Simulation summary

Task: estimate the HSE06-D3(BJ)//r²SCAN+rVV10 result for RuO4 adsorbed on a full inhibitor layer of 1,3-dimethylimidazol-2-ylidene (bound by IMe + H* → C5H9N2*; 0.7 per nm²) on amorphous SiO2 with 4.1 OH/nm² (1.45 nm² supercell) (remark: not checked against measurements; one patch of a glass that a learned potential made; the slab has a lower form).
Answer: E_ads of the molecule (negative = bound) -0.62 eV